Calculated properties

crystal, symmetry, theory, remark, computed minimum direct energy gap [eV]
K3NdY2Se6, C2/m, hybrid DFT (HSE06), 4f levels left out, 3.20